Simulation summary

HSE06+D3 gives C6FI2N3O6 in C2, no. 5 (at 2 GPa) a volume change of -14.84 %.
HSE06 gives CsRb3Pd2H8 in P-4 (at 4 GPa) a volume change of -18.29 %.
r2SCAN predicts that D022 Pd3Nb (at 4 GPa) has a volume change of -1.736 %.
r2SCAN predicts that GaNb4C2P in P-6m2, no. 187 (at 1.5 GPa) has a volume change of -0.738 %.
PBEsol predicts that Pt3Fe3Mn2 in R3m, no. 160 (at 9 GPa) (remark: doubtful: the cells may be in different spin or electronic states, so their differences needn't come from the stated change) has a volume change of -9.156 %.
r²SCAN+rVV10 gives 2H-WTe2 in P63/mmc, no. 194 (at 3 GPa) a volume change of -6.233 %.
HSE06 predicts that SnPb2STe2 in I4/mmm, no. 139 (at 4.5 GPa) has a volume change of -8.031 %.
r²SCAN+D3(BJ) gives Pt3Ti2S3Se7 in P3m1, no. 156 (at 4 GPa) a volume change of -8.355 %.
HSE06+D3 predicts that Al3Ga5Te3Se5 in P3m1, no. 156 (at 1 GPa) has a volume change of -4.611 %.
rev-vdW-DF2 gives VTe2 in R3m, no. 160 (at 1 GPa) a volume change of -2.534 %.
r²SCAN+rVV10 gives CrF6 in R-3 (at 4 GPa) a volume change of -10.85 %.
HSE06 gives InScS2 in R3m, no. 160 (at 1 GPa) a volume change of -1.912 %.